- (100) surface of TiN, initially bare, with 5.6 chlorine atoms added per square nanometer, recoil ejection of Cl from the surface, outermost Cl atom with 1 Cl-Ti bond to the surface, 4.23 eV recoil along the outward surface normal, 0.71 nm² cell, 0 K, single trajectory: r2SCAN molecular dynamics kinetic energy of Cl along the surface normal at t = 12.9 fs 3.21 eV, kinetic energy of Cl along the surface normal at t = 24.48 fs 2.22 eV, kinetic energy of Cl along the surface normal at t = 40.99 fs 1.34 eV, kinetic energy of Cl along the surface normal at t = 60.64 fs 0.84 eV, kinetic energy of Cl along the surface normal at t = 88.71 fs 0.59 eV
- H/Si(111) (initially one H atop each surface Si) with 1.7 × 10¹⁴ cm⁻² of added HCl, recoil ejection of Cl from the surface, outward normal impulse on the chlorine atom, bound to 1 surface silicon atom and recessed 0.26 Å from the highest atom, recoil energy 4.911 eV, one trajectory in a 1.15 nm² cell at 0 K: r2SCAN molecular dynamics kinetic energy of Cl along the surface normal at t = 10.28 fs 3.95 eV, kinetic energy of Cl along the surface normal at t = 22.83 fs 2.63 eV, kinetic energy of Cl along the surface normal at t = 38.23 fs 1.60 eV, kinetic energy of Cl along the surface normal at t = 55.83 fs 0.97 eV, kinetic energy of Cl along the surface normal at t = 80.03 fs 0.66 eV